First-principles data

bare, distorted (100) surface of cubic TaN, surface Ta atom (bonded to 5 N, and to O of the adsorbate; 0.6 Å below the adsorbate-free surface's top heavy atom; one of 2 alike) beside reacted EtCOOH (split into C3H5O2 (on Ta) and H (on Ta)), surface coverage 0.65 nm⁻²
functional: r2SCAN ΔSCF on r2SCAN+rVV10 geometries
remark: its lab check passed, but had no case like this; the thin slab distorts; the surface is metastable, as it has a lower form; the slab is probably too thin, so it may be 0.4 eV off; its calibration, in a metal, may not carry over; other products may be lower
Ta 4f7/2 XPS peak position on a Fermi-referenced binding-energy scale calibrated with one measured line: 23.94 eV